1. MgHgGe2As3P (P1): DFT (r2SCAN) (remark: without LO-TO splitting) highest-frequency Γ mode without LO–TO splitting 363 cm⁻¹
2. YNi₂GeP (I4mm, tetragonal): DFT (r2SCAN) (remark: without LO-TO splitting) highest-frequency Γ mode without LO–TO splitting 329 cm⁻¹